interstitial O atom near the interface of Al2O3 with GaN(0001), 3.8 Å into the amorphous Al2O3 from interface 1, the Ga face, (0001), of GaN against Al2O3, bonded to 2 Al + 1 Ga at charge 0, bonded to 2 Al + 1 Ga at charge -2 by DFT (r2SCAN) (remark: one site in one model; a metastable level in HSE06; the defect moves or rebonds away from this site; the same calculation in HSE06 missed its lab check) -> 0/-1 CTL relative to the GaN VBM 0.53 eV
gallium dangling bond back-bonded to three N atoms with an Cl atom added, near the interface of SiO2 on the polar faces of GaN, SiO2/GaN interface 1, gallium-polar (0001) orientation of the GaN, 0.6 Å into the GaN by TASK (remark: one site in one model; one charge is only metastable; a lower structure may be missing; the passivant also bonds to other atoms; the same calculation in HSE06 missed its lab check) -> +2/+1 CTL relative to the GaN VBM -0.88 eV
near-interface N vacancy in Si3N4/GaN(1-100), d_int = 0.5 Å in GaN (interface #2), 1NN shell: 3 Ga, 1 Si by DFT (r2SCAN) (remark: one site in one model; a metastable level in HSE06; includes a wider rearrangement of the stack; involves a charge at which the stack's own anions bond to each other; not converged with the cell's size; the same calculation in HSE06 missed its lab check) -> +3/+2 CTL relative to the GaN VBM 1.16 eV